Zn substituting for Al near the a-Al2O3/a-InGa3Zn2O8 interface (0.2 Å from interface 1 in a-InGa3Zn2O8, coordinated by 5 O) was studied in HSE06 (remark: one site in one model), where its net spin magnetic moment in charge state -1 equals 0.00 μB, its shortest interatomic distance from the Zn atom to a bonded neighbour, O, charge state -1 equals 1.875 Å and its q_IAO(Zn), charge state -1 equals 1.55 e.

An O atom (bonded to 2 In, 1 Ga and 1 Zn; 3.43 Å from the defect) at an O vacancy holding two H (charge +2; as one H on metal and a hydroxyl; the missing O was bonded to 2 In and 1 Ga; nearest metals Ga at 1.8 Å, In at 2.1 Å, In at 2.5 Å, Ga at 2.9 Å and Zn at 3.1 Å) in amorphous multicomponent oxide with In, Ga and Zn cations in a mole ratio of 2:3:1 was studied in r2SCAN (remark: such values missed their lab check; a learned potential made the glass), where its C_Q(¹⁷O) equals 2.16 MHz and its quadrupolar asymmetry parameter ηQ equals 0.38.